[DFT-r2SCAN] Ruddlesden–Popper Cs3Cd2Cl7: net magnetization = 0.00 Bohr magnetons per atom
[VASP (PBE)] Si in Ge(001) at +3% strain under Bi at Δμ = −0.05 eV: γ = 0.304 J/m^2, clearing chemical potential = -0.602 eV, averaged surface stress = -0.102 N/m, distance to the nearest boundary in the phase diagram = 0.55 eV, E_seg = 0.0844 eV